Zn9Se8Cl2 in Pm; HSE06 hybrid DFT; calculated band gap Eg 2.46 eV
PdHf2S4 in C2/m; HSE06 with spin-orbit coupling; calculated band gap Eg 1.11 eV
Mn11ScGe11O33(BO3) in P1; r²SCANh; atomic volume 11.6 Å^3/atom
ReOs3Ir3H6 in P63/m; r2SCAN meta-GGA; atomic volume 9.6 Å^3/atom